First-principles data

Within ωB97X-D3(BJ), the gas-phase formation of Ti(CH3)(OOH)Cl2 and HCl from Ti(CH3)Cl3 and H2O2 by protonolysis is found to have a length of the reacting Ti–Cl bond in the first reactant of 2.17 Å, a BO_Mayer(Ti–Cl) of the reacting bond in reactant 1 of 1.15, a Ti Hirshfeld charge (first reactant) of 0.45 e, a H–O bond length (reacting bond, second reactant) of 0.97 Å and a Mayer bond order in reactant 2 of the H–O bond involved in the reaction of 0.98. the reactant complex of the gas-phase protolysis Ti(CH3)Cl3 + (CH3)2NNH2 → Ti(CH3N(CH3)NH)(CH3)Cl2 + HCl (singlet) was studied in ωB97X-D3(BJ), where its length of the Ti–Cl bond that is cleaved in the reaction equals 2.30 Å, its Ti-Cl MBO (bond broken on reaction) equals 0.91, its length of the H–N bond that is cleaved in the reaction equals 1.01 Å, its H-N MBO (bond broken on reaction) equals 0.94, its d(Ti–N) for the bond formed by the reaction equals 2.20 Å and its Mayer bond index of the Ti-N bond that the reaction creates equals 0.73.